Computed values

Compound, Space group, Functional, Atomic volume [Å³ per atom]
Pt₃PdSe₈, "R3̄m, #166", r2SCAN+D3(BJ), 22